{"compound": "V₂FeCoP₂", "space_group": "Pmc2₁", "method": "r2SCAN meta-GGA", "Fermi-level DOS projected onto V 3d orbitals (per eV per V atom)": 0.53, "Fermi-level DOS projected onto Fe 3d orbitals (per eV per Fe atom)": 0.36, "Fermi-level DOS projected onto Co 3d orbitals (per eV per Co atom)": 0.20, "Fermi-level DOS projected onto P 3p orbitals (per eV per P atom)": 0.022}